First-principles data

Compound & Case & Theory & Remark & Desorption energy of the etch product [eV] \\
\hline
α-AlF3(01-12) at the pentacoordinated surface site & reaction Al(hfac)2* + F* → Al vacancy + AlF(hfac)2(g) at a top Al atom (originally bonded to 5 F), surface unit cell of 1.92 nm² & HSE06-D3(BJ)//r2SCAN+rVV10 & not checked against measurements; a state may be metastable & 3.81 \\
fluorinated β-Ga2O3(010) with 11.6 F/nm² & reaction Ga(N2H4)* + 3 F* → Ga vacancy + GaF3(N2H4)(g) at a top Ga atom (originally bonded to 3 F and 2 O), surface unit cell of 1.37 nm² & r2SCAN+rVV10 & not checked against measurements; the surface is metastable, as it has a lower form & 5.49 \\
fluorinated monoclinic HfO2(-111), with 18.3 F per nm² & reaction Hf(TMEDA)* + 4 F* → Hf vacancy + HfF4(TMEDA)(g) (TMEDA = tetramethylethylenediamine) at a top Hf atom (originally bonded to already come out onto the surface, 6.3 Å from its site, and has 6 F), in a rebuilt form of the surface, 1.31 nm² cell & RPBE//r2SCAN+rVV10 & not checked against measurements; the surface has many rebuilt forms, and lower ones may exist; the surface is metastable, as it has a lower form & 0.39 \\
a-HfF4 & reaction Hf(C2H5)2* + 2 F* → Hf vacancy + HfF2(C2H5)2(g) at a top Hf atom (originally bonded to 6 F), surface unit cell of 1.39 nm² & RPBE//r2SCAN+rVV10 & not checked against measurements; one site of one small amorphous model & 0.34 \\